- (100) face of MgO with no adsorbed species, one impact of a neutral 25 eV H atom, incident along the normal, on a line that passes 1.09 Å from O at the top and 1.11 Å from Mg at the top, slab at 0 K: r2SCAN molecular dynamics (remark: one trajectory, not a mean) distance of closest approach between the projectile and any Mg atom 0.80 angstrom, distance of closest approach between the projectile and any O atom 0.99 angstrom, highest recoil energy among the slab's magnesium atoms 1.80 eV, highest recoil energy among the slab's oxygen atoms 0.16 eV